DFT results

According to DFT (PBEsol), a (001) thin film of MnP (thickness ~9 Å, B replacing the outermost P atoms) (remark: doubtful: the cells may be in different spin or electronic states, so their differences needn't come from the stated change) has a magnetic moment per atom of 0.5 μB/atom. According to DFT (PBEsol), a 2D sheet of AlFeP2S6 has a magnetic moment per atom of 0.3 μB/atom.